Calculated properties

formula, symmetry, functional, result
cubic Ti2Ni, No. 227, DFT (r2SCAN), average Bader charge of Ti 0.98 e; average Bader charge of Ni -1.93 e
monoclinic RbPaVO5, No. 15, hybrid DFT (HSE06), largest magnitude of the magnetisation integrated over one V-centred atomic sphere 0.72 Bohr magnetons